First-principles data

crystal & system & functional & remark & E/atom above the bulk metal [eV] \\
\hline
a 3-atom Pd cluster on bare RuAl(110) & lowest form found, unreacted with the surface & RPBE & the same calculation in r2SCAN+rVV10 missed its lab check; this method wrongly makes the bulk metal magnetic & -0.19 \\